Calculated properties

With GGA-PBEsol, we obtain for EuHfS3 (Pnma, No. 62) a total magnetic moment per atom of 1.38 Bohr magnetons per atom.
Calculations on the (100) surface of Pt4In (I4/m) (9.4 Å film) with GGA-PBEsol yield a calculated bandgap energy of 0.00 eV.
With GGA-PBEsol, we obtain for the (010) surface of In2HfSiO7 (Cm) (4.4 Å film) an ionization potential of 6.30 eV.
With r²SCAN, we obtain for a (010)-oriented indium sulphide surface (Fddd, No. 70) (10.7 Å thick film) an ionization potential of 6.23 eV.
Calculations on the (010) surface of Y3CoTe (P21/m) (3.9 Å film) with vdW-DF-cx yield a work function φ of 1.89 eV.
Calculations on monazite-type lanthanum chromate(V) with r²SCAN yield a formation enthalpy of -2.84 eV per atom.
Calculations on LaBiO2Te (I4mm, No. 107) with HSE yield a calculated minimum vertical band gap of 1.820 eV and a hole effective mass m_h* harmonically averaged over directions of 0.530 m0.
Calculations on Ni2In3Sn (Pn-3m, No. 224) with HSE yield an atomic volume of 19.5 A^3/atom.
With HSE, we obtain for a (010)-oriented InAlPAs surface (Cm, No. 8) (8.2 Å thick film) an average distance from each atom to its closest neighbor of 2.417 Å, a film thickness (nucleus to nucleus) of 6.810 Å and a min. internuclear distance of 2.319 Å.
Calculations on a neutral C vacancy (next to 6 Nb) in TaNb3C4 (Pm-3m) (32-atom cell, from the pure elements) with r²SCAN (remark: doubtful) yield an E_f of 0.37 eV.
Calculations on a (11-20)-oriented strontium fluorotitanate surface (R-3m, No. 166) (3.6 Å thick film) with DFT-LDA (remark: doubtful: it includes the strain energy of another functional's geometry) yield a surface energy of 0.40 J m-2.
Calculations on neutral V_Pd in CaPdO3 (P6322, No. 182) (periodic cell with 30 atoms) with PBEsol+DMFT yield a largest persistent d-electron local moment in the paramagnet of 0.079 μ_B and a max. d-shell μ_inst of 1.200 μ_B.